Q: What does PBEsol ΔSCF on HSE06 geometries give for an O atom (bonded to 1 H at 0.97 Å and 2 Ga at 1.91 to 1.98 Å; bonded to the added H; 3.5 Å into the amorphous InGa3Zn2O8 from the interface) at an O vacancy with added 2 H (charge +2; 5.9 Å into the amorphous InGa3Zn2O8 from the interface) in a stack of amorphous HfO2 on amorphous InGa3Zn2O8 (remark: atoms' shifts narrowly missed their lab check; one small model of the interface; includes a wider rearrangement of the stack; atoms move off their sites; the passivant doesn't stay bonded at the defect)?
A: The O 1s core-level shift (CLS) referenced to the same atom in the defect-free cell is 1.98 eV, the contribution of initial-state effects to the oxygen 1s XPS shift compared with the same atom without the defect is 1.30 eV and the final-state component of the O 1s CLS vs. the same atom in the defect-free cell is 0.68 eV.

Task: estimate the HSE06 ΔSCF on r2SCAN geometries result for the complex formed by Hf-site Al and a Li interstitial in monoclinic HfO2 (charge 0, atom: O with 1 Li at 2.00 Å, 1 Al at 2.01 Å and 2 Hf at 2.13 to 2.20 Å, 2.0 Å from the defect) (remark: such values missed their lab check).
Answer: O 1s core-level shift relative to the same site in the perfect crystal -0.13 eV and O 1s binding energy minus its site-averaged value in the defect-free lattice -0.39 eV

Q: What does PBEsol ΔSCF on HSE06 geometries give for an O atom (bonded to 2 Si at 1.63 Å with an angle of 144°; 3.1 Å from the defect's centre; 1.0 Å into the Si from the interface) at a Si dangling bond (backed by three Si, a model of the Pb1 centre) with B in place of the Si (charge -1; spin moment 1 μB; 1.0 Å into the Si from the interface) in a stack of Si(001) with an overlayer of SiO2 (remark: atoms' shifts narrowly missed their lab check; one small model of the interface; the mean of any spin-split line; includes this model's interface dipole)?
A: The ΔBE(O 1s) vs. the interior mean of defect-free amorphous SiO2 is -2.14 eV.

Q: What does HSE06 ΔSCF on r2SCAN geometries give for Sr on Zr's site next to Ti on Zr's site in monoclinic ZrO2 [P21/c] (charge -2, atom: O with 1 Ti at 1.78 Å, 1 Zr at 2.15 Å and 1 Sr at 2.38 Å, 1.8 Å from the defect) (remark: such values missed their lab check)?
A: The O 1s core-level shift relative to the same site in the perfect crystal is -0.40 eV and the O 1s binding energy minus its site-averaged value in the defect-free lattice is -0.65 eV.

Q: What does r2SCAN ΔSCF give for an O atom (neighbours Ga at 1.83 Å (which has 4 O), Zn at 1.91 Å (4 O), Zn at 1.95 Å (4 O); 3.77 Å from the defect) at an O vacancy holding one H (charge -1; as H on metal; the missing O was bonded to 4 Zn; nearest metals Zn at 1.8 Å, Zn at 1.8 Å, Zn at 2.0 Å, Zn at 2.2 Å and Ga at 3.1 Å) in amorphous gallium-zinc oxide (1:2 Ga:Zn) (remark: not checked against measurements; a learned potential made the glass; it may ionize in a larger cell; metals trap two of the electrons, and in HSE06 such forms are almost never as stable as charge +1; without the cell's charged background, about 0.2 eV higher per unit of positive charge)?
A: The O 1s core-level binding energy shift relative to the O average in the defect-free film is -0.66 eV.

Task: estimate the HSE06 ΔSCF on r2SCAN geometries result for La on Zr's site next to Ta on Hf's site in HfZrO4 [Pc] (polar orthorhombic phase, Hf and Zr in alternate (001) planes, charge 0, atom: O with 1 Ta at 1.93 Å, 1 Zr at 2.13 Å and 1 La at 2.25 Å, 1.9 Å from the defect) (remark: such values missed their lab check).
Answer: O 1s core-level shift relative to the same site in the perfect crystal 0.11 eV and O 1s binding energy minus its site-averaged value in the defect-free lattice -0.12 eV

Q: What does PBEsol ΔSCF on r2SCAN+rVV10 geometries give for an O atom (bonded to C, and to 3 Co of the surface) of intact adsorbed butanal on uncovered (0001) face of cobalt (surface coverage 1.19 nm⁻²) (remark: not checked against measurements)?
A: The core-level O 1s binding-energy shift (relative to O bonded to C in gaseous butanal, after adding the adsorbate-free surface's work function) is -1.57 eV.

Q: What does PBEsol ΔSCF on r2SCAN geometries give for an O atom (bonded to 1 Al at 1.83 Å and 2 Hf at 2.02 to 2.19 Å; bonded to the added Al; 1.9 Å into the monoclinic HfO2(010) from the electrode's outer plane) at Al on Ti's site (in the electrode's outer plane) in a stack of m-HfO2(010) with TiN(001) top and bottom electrodes and 7.5 additional O atoms per nm² (remark: atoms' shifts narrowly missed their lab check; one small model of the interface)?
A: The O 1s core-level shift (CLS) referenced to the same atom in the defect-free cell is 0.12 eV, the contribution of initial-state effects to the oxygen 1s XPS shift compared with the same atom without the defect is -0.37 eV and the final-state component of the O 1s CLS vs. the same atom in the defect-free cell is 0.49 eV.

Q: What does LAK ΔSCF on r2SCAN geometries give for an O atom (neighbours In at 2.08 Å (which has 5 O), In at 2.18 Å (6 O), In at 2.18 Å (6 O), In at 2.25 Å (6 O)) in amorphous indium-gallium oxide (2:1 In:Ga) (defect-free, melt-quenched sample 4) (remark: not checked against measurements; a learned potential made the glass)?
A: The O 1s core-level binding energy shift relative to the O average in the defect-free film is 0.45 eV.

Task: estimate the r2SCAN ΔSCF on HSE06 geometries result for an added O atom (bonded to 4 Ga at 2.00 to 2.09 Å; 1.3 Å into the GaN from the interface at the Ga face (0001) of GaN) at an N vacancy with added O (charge +1; 1.3 Å into the GaN from the interface at the Ga face (0001) of GaN) in a stack of polar-oriented GaN with SiO2 overlayers (remark: atoms' shifts narrowly missed their lab check; one small model of the interface; includes this model's interface dipole).
Answer: ΔBE(O 1s) vs. the interior mean of defect-free amorphous SiO2 0.58 eV

Task: estimate the LAK ΔSCF on r2SCAN geometries result for an O atom (of a hydroxyl; neighbours Zn at 2.00 Å (which has 3 O), In at 2.14 Å (5 O); H at 0.963 Å; 0.96 Å from the defect) at interstitial H (charge -1; as a hydroxyl; nearest metals Zn at 2.6 Å, In at 2.7 Å, Ga at 3.4 Å, Ga at 3.5 Å and Zn at 3.6 Å) in low-density amorphous InGaZnO4 (5.24 g/cm³) (remark: a learned potential made the glass; metals trap two of the electrons, and in HSE06 such forms are almost never as stable as charge +1; includes a lasting rearrangement of the glass; without the cell's charged background, about 0.2 eV higher per unit of positive charge).
Answer: O 1s core-level binding energy shift relative to the O average in the defect-free film 1.48 eV

Task: estimate the LAK ΔSCF on r2SCAN geometries result for an O atom (neighbours Ga at 1.82 Å (which has 4 O), Ga at 1.91 Å (5 O), In at 2.17 Å (6 O)) in amorphous mixed oxide of indium, gallium and zinc in the atomic proportions 2:3:1 (defect-free, melt-quenched sample 6) (remark: not checked against measurements; a learned potential made the glass).
Answer: O 1s core-level binding energy shift relative to the O average in the defect-free film -0.45 eV

Task: estimate the LAK ΔSCF on r2SCAN geometries result for an O atom (neighbours Ga at 1.88 Å (which has 3 O), In at 2.07 Å (5 O), In at 2.10 Å (6 O); 2.94 Å from the defect) at an O vacancy (charge 0; the missing O was bonded to 2 In, 1 Ga and 1 Zn; nearest metals Ga at 1.4 Å, In at 2.0 Å, In at 2.2 Å, Zn at 2.6 Å and Ga at 3.2 Å) in amorphous mixed oxide of indium, gallium and zinc in the atomic proportions 3:1:1 (remark: not checked against measurements; a learned potential made the glass; it may ionize in a larger cell).
Answer: O 1s core-level binding energy shift relative to the O average in the defect-free film -0.38 eV

Task: estimate the HSE06 ΔSCF result for an O atom (bonded to 2 Si at 1.63 to 1.64 Å with an angle of 149°; 2.0 Å from the defect's centre; at the Si/SiO2 interface at the channel's upper face) at a Si dangling bond (backed by two Si and one O) with added F (charge 0; 0.1 Å into the amorphous SiO2 from the Si/SiO2 interface at the channel's upper face) in a stack of model 2 of the HfO2/SiO2/Si(001) stack (remark: atoms' shifts narrowly missed their lab check; one small model of the interface).
Answer: O 1s core-level shift (CLS) referenced to the same atom in the defect-free cell 0.15 eV

Q: What does r2SCAN ΔSCF give for an O atom (of a hydroxyl; neighbours In at 2.25 Å (which has 6 O), In at 2.27 Å (6 O), In at 2.28 Å (6 O); H at 0.983 Å; 0.98 Å from the defect) at interstitial H (charge +1; as a hydroxyl; nearest metals In at 2.8 Å, In at 2.9 Å, In at 2.9 Å, In at 3.0 Å and In at 3.0 Å) in amorphous mixed oxide of indium, gallium and zinc in the atomic proportions 10:1:1 (remark: a learned potential made the glass; includes a lasting rearrangement of the glass; without the cell's charged background, about 0.2 eV higher per unit of positive charge)?
A: The O 1s core-level binding energy shift relative to the O average in the defect-free film is 1.23 eV.

Task: estimate the r2SCAN ΔSCF on HSE06 geometries result for an O atom (bonded to 2 Ga at 1.82 Å and 1 Zn at 1.92 Å; 3.0 Å from the defect's centre; 2.5 Å into the amorphous InGaZnO4 from the interface) at an O vacancy with added S (charge 0; 2.6 Å into the amorphous InGaZnO4 from the interface) in a stack of amorphous InGaZnO4 with an amorphous Al2O3 overlayer (remark: atoms' shifts narrowly missed their lab check; one small model of the interface).
Answer: ΔBE(O 1s) vs. the interior mean of defect-free amorphous InGaZnO4 0.36 eV

Q: What does HSE06 ΔSCF give for an O atom (bonded to 2 Si at 1.61 to 1.62 Å with an angle of 136°; 2.2 Å from the defect's centre; 2.2 Å into the amorphous SiO2 from the interface at the C face (000-1) of 4H-SiC) at an O vacancy (charge 0; 3.4 Å into the amorphous SiO2 from the interface at the C face (000-1) of 4H-SiC) in a stack of SiO2/4H-SiC structure (polar faces) after nitridation (remark: atoms' shifts narrowly missed their lab check; one small model of the interface)?
A: The O 1s core-level shift (CLS) referenced to the same atom in the defect-free cell is 0.03 eV.

Task: estimate the HSE06 ΔSCF on r2SCAN geometries result for an O atom (of a hydroxyl; neighbours Zn at 1.94 Å (which has 4 O), Zn at 2.07 Å (4 O), In at 2.30 Å (6 O); H at 0.985 Å; 0.99 Å from the defect) at an O vacancy holding two H (charge +2; as one H on metal and a hydroxyl; the missing O was bonded to 2 In and 2 Zn; nearest metals Zn at 1.9 Å, In at 2.2 Å, In at 2.5 Å, Zn at 2.6 Å and Ga at 3.3 Å) in amorphous mixed oxide of indium, gallium and zinc in the atomic proportions 1:1:2 (remark: a learned potential made the glass; without the cell's charged background, about 0.2 eV higher per unit of positive charge).
Answer: O 1s core-level binding energy shift relative to the O average in the defect-free film 1.72 eV

Q: What does HSE06 ΔSCF give for an O atom (bonded to 1 W at 1.81 Å, 1 Ga at 1.91 Å and 1 In at 2.34 Å; bonded to the added W; 6.3 Å into the amorphous InGaZnO4 from the other interface) at W on Ga's site with added H (charge +4; 6.8 Å into the amorphous InGaZnO4 from the interface) in a stack of amorphous InGaZnO4 with an amorphous SiO2 overlayer (remark: atoms' shifts narrowly missed their lab check; one small model of the interface; includes a wider rearrangement of the stack; an unsure alignment)?
A: The ΔBE(O 1s) vs. the interior mean of defect-free amorphous InGaZnO4 is 2.23 eV.

Task: estimate the HSE06 ΔSCF result for an O atom (bonded to 2 Si at 1.61 to 1.62 Å with an angle of 122°; 3.4 Å from the defect's centre; 1.7 Å into the amorphous SiO2 from the interface) at interstitial H (charge -1; 3.8 Å into the amorphous SiO2 from the interface) in a stack of amorphous SiO2 with an amorphous Al2O3 overlayer (remark: atoms' shifts narrowly missed their lab check; one small model of the interface; atoms move off their sites; includes this model's interface dipole; not converged with the cell's size).
Answer: ΔBE(O 1s) vs. the interior mean of defect-free amorphous Al2O3 -0.46 eV

Q: What does PBEsol ΔSCF on r2SCAN+rVV10 geometries give for an O atom (in CH3O3S; bonded to S; accepting 2 H bonds from O) of the adsorbed product of the step OH* + MeSO3H → O3SMe* + H2O on silanol-terminated SiO2 (α-cristobalite, (101) face) with 4.9 single ≡Si–OH sites per nm² (surface coverage 0.61 nm⁻²) (remark: not checked against measurements; the product may have lower forms)?
A: The shift in oxygen 1s binding energy from that of oxygen bonded to sulfur in methanesulfonic acid vapor is -0.10 eV.

Task: estimate the PBEsol ΔSCF on HSE06 geometries result for an O atom (bonded to 2 Si at 1.62 to 1.67 Å with an angle of 119°; 3.1 Å from the defect's centre; 0.4 Å into the amorphous SiO2 from the interface) at a Ge dangling bond (backed by two Si and one Ge) (charge 0; spin moment 1 μB; 1.4 Å into the Si0.25Ge0.75 from the interface) in a stack of SiO2 on the (001) surface of relaxed Si0.25Ge0.75 (remark: atoms' shifts narrowly missed their lab check; one small model of the interface; the alloy is an ordered stand-in; the mean of any spin-split line).
Answer: ΔBE(O 1s) vs. the interior mean of defect-free amorphous SiO2 -1.37 eV

Task: estimate the r2SCAN ΔSCF result for an O atom (neighbours Zn at 1.92 Å (which has 3 O), Zn at 1.92 Å (5 O), Zn at 1.95 Å (4 O), Zn at 1.96 Å (3 O); 2.53 Å from the defect) at an O vacancy holding one H (charge -1; as H on metal; the missing O was bonded to 4 Zn; nearest metals Zn at 1.6 Å, Zn at 1.7 Å, Zn at 1.7 Å, Zn at 2.2 Å and Zn at 3.5 Å) in amorphous gallium-zinc oxide (1:5 Ga:Zn) (remark: not checked against measurements; a learned potential made the glass; metals trap two of the electrons, and in HSE06 such forms are almost never as stable as charge +1; without the cell's charged background, about 0.2 eV higher per unit of positive charge).
Answer: O 1s core-level binding energy shift relative to the O average in the defect-free film -0.38 eV

Task: estimate the PBEsol ΔSCF on r2SCAN+rVV10 geometries result for an O atom (bonded to H and C; donating an H bond to N) of intact adsorbed hexafluoroacetylacetone (enol) on bare AlN (10-10) substrate (surface coverage 1.08 nm⁻²) (remark: not checked against measurements; at best metastable, as a reacted form is lower).
Answer: ΔEB(O 1s) relative to O bonded to H and C in the free Hhfac molecule -3.20 eV